compound	system	theory	remark	areal density of contacts from the film's O to the electrode's Mo [per nm²]	shortest length of contacts from the film's O to the electrode's Mo [Å]	mean length of contacts from the film's O to the electrode's Mo [Å]	areal density of contacts from the film's Ti to the electrode's Mo [per nm²]	shortest length of contacts from the film's Ti to the electrode's Mo [Å]	mean length of contacts from the film's Ti to the electrode's Mo [Å]
ferroelectric Pca2_1 Hf0.5Zr0.5O2(001) film sandwiched between Mo(110) electrodes under short-circuit conditions	8 cation planes thick, ordered alloy, bcc Mo strained to fit the film, abrupt single-domain model, polarization counted from cubic fluorite, with Ti in place of all the outermost cations at its top interface, polarized toward the top interface, at the interface that the polarization points toward	r²SCAN+rVV10	not checked against measurements; the film reconstructed here	12.6	2.08	2.15	27.8	2.63	3.12